First-principles data

r²SCAN gives the ZnMg4O5 (100) surface (C2/m, no. 12) (12.9 Å film) a mean distance to the closest neighbouring atom of 1.994 Å, a height difference between the highest and lowest nuclei in the film of 11.91 Å and a shortest interatomic distance d_min of 1.859 Å.